First-principles data

[r2SCAN] germanium containing 10^20.22 gallium atoms per cm³ and grown at 800 °C (remark: an upper limit): base-10 logarithm of the compensating charge per cubic centimeter = 12
[r2SCAN+rVV10] barium aluminum thorium nitride BaAl2ThN4 [P21, #4]: magnetization M = 0.00 μB/atom
[HSE06] Ba2CuO2At [Pmmn, #59]: calculated direct band gap = 3.43 eV
[the learned potential PET-MAD (on structures that it relaxed and DFT didn't)] monoclinic Na2CO3, ion: Na, by: vacancy: activation energy for Na vacancy hopping (machine-learned force field) = 0.38 eV, E_m(V_Na) for 3D percolation (MLIP) = 0.50 eV